Computed values

Calculations on the potassium sodium titanium oxide KNa3TiO4 [P-1, no. 2] with r2SCAN yield a mean Bader basin volume (K) of 21.3 Å³, a mean Bader basin volume (Na) of 9.1 Å³, a mean Bader basin volume (Ti) of 8.5 Å³ and a mean Bader basin volume (O) of 21.0 Å³. With r2SCAN, we obtain for ScHfZr6 [Amm2] a nearest neighbours (Hf–Zr) of 3.16 Å, a nearest neighbours (Zr–Zr) of 3.17 Å and a nearest neighbours (Sc–Zr) of 3.18 Å. Calculations on the strontium platinum tin silicide SrPtSn2Si [I4mm, no. 107] with HSE06 yield a computed band gap of 0.00 eV. With r2SCAN, we obtain for Pa4OsRh3 intermetallic [Pmm2, no. 25] a nearest neighbours (Pa–Os) of 2.78 Å and a nearest neighbours (Pa–Rh) of 2.78 Å.